Calculated properties

[r2SCAN+D3(BJ)] monoclinic Sb₇PS₁₂ (Pm): mean interatomic distance between antimony and its 3 nearest neighbouring atoms = 2.574 Å, mean interatomic distance between phosphorus and its 3 nearest neighbouring atoms = 2.263 Å
[PBEsol] monoclinic Zn₃Sb₂O₆ (P2₁/c): mean interatomic distance between antimony and its 3 nearest neighbouring atoms = 1.976 Å
[r2SCAN] monoclinic Ba₂Ca₂Au₄BiSb₃ (Cm): mean interatomic distance between antimony and its 3 nearest neighbouring atoms = 2.736 Å, mean interatomic distance between bismuth and its 3 nearest neighbouring atoms = 2.815 Å
[HSE06+D3] monoclinic Bi₇SbS₁₂ (Pm): mean interatomic distance between antimony and its 3 nearest neighbouring atoms = 2.579 Å, mean interatomic distance between bismuth and its 3 nearest neighbouring atoms = 2.664 Å